monoclinic GaAlNP (Cm) | DFT (PBEsol) | formation energy from the elements: -0.56 eV atom⁻¹
hexagonal LuScOs4 (P63mc) | DFT (r2SCAN) | formation energy from the elements: -0.44 eV atom⁻¹
HfSnS4 (C2/m), sheet, 1 layer | DFT-LDA (remark: doubtful: it includes the strain energy of another functional's geometry) | formation energy from the elements: -0.99 eV atom⁻¹
o-zirconium ruthenium phosphide | PET-OMat-S (machine-learned potential) | formation energy from the elements: -1.14 eV atom⁻¹
monoclinic La2Cl3Br3 (Pm) | PET-OMat-S+D3(BJ) (machine-learned potential) | formation energy from the elements: -2.55 eV atom⁻¹
HfTiN2O (Cc) | DFT (PBE) | formation energy from the elements: -1.97 eV atom⁻¹
monoclinic AlIn2GaAs3P (Cm) | PBEsol+D3(BJ) | formation energy from the elements: -0.22 eV atom⁻¹
tetragonal ScBiAl2O6 (P42/mcm) | DFT (PBEsol) | formation energy from the elements: -2.65 eV atom⁻¹
CdNiTiTe4 (R3m), sheet, 1 layer | rev-vdW-DF2 | formation energy from the elements: -0.22 eV atom⁻¹
rhombohedral InAlSe3 (R3c) | DFT (PBEsol) | formation energy from the elements: -0.62 eV atom⁻¹
CdTl4As4Se (R3m) | DFT (r2SCAN) (remark: doubtful: it includes the strain energy of another functional's geometry) | formation energy from the elements: -0.08 eV atom⁻¹
cubic LiCuTi4S8 (F-43m) | DFT (r2SCAN) | formation energy from the elements: -1.49 eV atom⁻¹